Within DD-RSH-CAM+SOC, BiSbIn2O6 (Pmn21) (+2% uniaxial strain along [001]) is found to have a calculated VBM–CBM gap of 3.44 eV.